First-principles data

Within r2SCAN on HSE06 geometries, substitutional Ru on the Al site in α-aluminium oxide (space group R-3c, #167) (charge +2, spin 3/2, about C3 symmetry, nucleus: Al with 6 O at 1.84 to 1.96 Å, 3.33 Å from the atom with the most spin, mean of 3 alike) (remark: the isotropic part lacks core polarization) is found to have an isotropic hyperfine parameter a for ²⁷Al of 1.84 MHz and a b(²⁷Al) = (A<sub>∥</sub> − A<sub>iso</sub>)/2 of 0.83 MHz.

Within PBEsol on HSE06 geometries, a pair made of substitutional Hf on the Al site and substitutional S on the N site in AlN (aluminium nitride) (charge +1, spin 1/2, about Cs symmetry, nucleus: Al with 3 N at 1.85 to 1.86 Å and 1 S at 2.21 Å, 3.83 Å from the atom with the most spin) (remark: the isotropic part lacks core polarization) is found to have an isotropic hyperfine parameter a for ²⁷Al of 45.4 MHz and a b(²⁷Al) = (A<sub>∥</sub> − A<sub>iso</sub>)/2 of 3.77 MHz.